{"compound": "zinc-blende SiC", "system": "zinc substituting for silicon (Zn_Si), 3C polytype, charge +1, spin 3/2, about Td symmetry, nucleus: C with 3 Si at 1.87 Å and 1 Zn at 2.07 Å, with the most spin, mean of 4 alike", "method": "r2SCAN on HSE06 geometries", "remark": "in a test radical the isotropic part was over 25% off the all-electron value", "isotropic ¹³C hyperfine coupling a [MHz]": 19.1, "axial ¹³C hyperfine coupling b (A∥ = a + 2b) [MHz]": 11.3}
{"compound": "C", "space_group": "#227", "system": "substitutional tungsten (W_C), charge -1, spin 1/2, about D2d symmetry, nucleus: C with 4 C at 1.53 to 1.55 Å, 4.38 Å from the atom with the most spin, mean of 4 alike", "method": "HSE06", "isotropic ¹³C hyperfine coupling a [MHz]": 3.40, "axial ¹³C hyperfine coupling b (A∥ = a + 2b) [MHz]": 0.25, "net spin on the atom (in its Voronoi cell) [electrons]": 0.001}